Within r2SCAN meta-GGA, tetragonal Pt₄Fe in I4/m is found to have a ΔHf of -0.2 eV atom⁻¹.

TaNbSbO7F in Amm2 was studied in SevenNet-0+D3(BJ) (machine-learned potential), where its ΔHf equals -2.4 eV atom⁻¹.